Calculated properties

| Compound | Space group | Method | Result |
|---|---|---|---|
| Sc5HfPd4 | P4/mmm | r2SCAN | 450 nm reflectance 36 %; 550 nm reflectance 47 %; 633 nm reflectance 63 %; 650 nm reflectance 65 % |
| rhombohedral Ba<sub>2</sub>Sr<sub>2</sub>Sn<sub>15</sub> | R-3m | r2SCAN | CIE L* 86; CIELAB a* -1; CIELAB b* 0.00; chroma C* 1 |
| tetragonal Ta<sub>4</sub>NbRu<sub>5</sub> | P4/mmm | r2SCAN | G 82.6 GPa; modulus of elasticity in tension 223 GPa; Poisson's ratio ν 0.35; calculated density 13.9 g/cm^3; K 252 GPa; universal anisotropy factor A<sub>U</sub> 0.23 |
| tetragonal SrLaY<sub>2</sub>Fe | P4/mmm | r2SCAN | magnitude of the La quadrupole coupling constant 4.69 MHz; highest nuclear quadrupole resonance frequency of lanthanum 1.01 MHz; V<sub>zz</sub>(Y) -11.2 ×10²¹ V/m²; (V<sub>xx</sub> − V<sub>yy</sub>)/V<sub>zz</sub> at the Y site 0.10; V<sub>zz</sub>(Fe) 2.19 ×10²¹ V/m²; (V<sub>xx</sub> − V<sub>yy</sub>)/V<sub>zz</sub> at the Fe site 0.00 |
| K2MgNp3O12 | C2/m | r2SCAN | net spin moment with SOC 0.95 μB per formula unit |
| orthorhombic YScGaGe | Amm2 | r2SCAN | mean Bader atomic volume of yttrium 16.7 Å^3; mean Bader atomic volume of scandium 13.3 Å^3; mean Bader atomic volume of gallium 26.4 Å^3; mean Bader atomic volume of germanium 29.2 Å^3 |
| orthorhombic CsCuSe<sub>4</sub> | P2<sub>1</sub>2<sub>1</sub>2<sub>1</sub> | r2SCAN+rVV10 | distance between nearest selenium atoms 2.37 Å; first-neighbor distance r(Cu–Se) 2.38 Å; first-neighbor distance r(Cs–Se) 3.59 Å |
| orthorhombic La<sub>3</sub>Pd<sub>2</sub>Zn<sub>2</sub>Si<sub>4</sub> | Immm | r2SCAN | imaginary dielectric function ε<sub>2</sub> (interband only) at 0.5 eV 47; imaginary dielectric function ε<sub>2</sub> (interband only) at 0.75 eV 37; imaginary dielectric function ε<sub>2</sub> (interband only) at 1 eV 27; imaginary dielectric function ε<sub>2</sub> (interband only) at 1.25 eV 21; imaginary dielectric function ε<sub>2</sub> (interband only) at 1.5 eV 16; imaginary dielectric function ε<sub>2</sub> (interband only) at 2 eV 17 |
| orthorhombic RbV<sub>2</sub>SbO<sub>8</sub> | Pnma | HSE06 | computed E<sub>g</sub> 4.57 eV |
| monoclinic C<sub>3</sub>H<sub>9</sub>F<sub>5</sub>OSiTe | P2<sub>1</sub>/c | r2SCAN+rVV10 | V<sub>zz</sub>(Te) -11.7 ×10²¹ V/m²; (V<sub>xx</sub> − V<sub>yy</sub>)/V<sub>zz</sub> at the Te site 0.22 |
| tetragonal Pd<sub>2</sub>PtAl<sub>3</sub> | P4/mmm | r2SCAN | optical absorption per unit volume of a small spherical particle in water between 400 and 700 nm 31 μm²/μm³; optical absorption per unit volume of a small spherical particle in water between 700 and 1350 nm 1.5 μm²/μm³ |
| orthorhombic TaCr<sub>2</sub>Pt<sub>8</sub> | Immm | r2SCAN | atomic volume 15.8 Å³ per atom |
| triclinic BiMnVO<sub>5</sub> | P-1 | r2SCAN+U | elastic tensor component C<sub>11</sub> 101 GPa; elastic tensor component C<sub>12</sub> 34.0 GPa; elastic tensor component C<sub>13</sub> 33.2 GPa; elastic tensor component C<sub>22</sub> 112 GPa; elastic tensor component C<sub>23</sub> 30.2 GPa; elastic tensor component C<sub>33</sub> 106 GPa |
| LaMg2AuSn | I4mm | r2SCAN | atomic volume 24.8 Å³ per atom |
| cubic Ti<sub>4</sub>Ru<sub>7</sub>Ge<sub>6</sub> | Im-3m | r2SCAN | average QTAIM charge of Ti 1.52 e; average QTAIM charge of Ru -0.65 e; average QTAIM charge of Ge -0.26 e |
| Bi2Te2S | R3m | r2SCAN+rVV10 | mean Bader atomic volume of bismuth 25.8 Å^3; mean Bader atomic volume of tellurium 38.2 Å^3; mean Bader atomic volume of sulfur 30.5 Å^3 |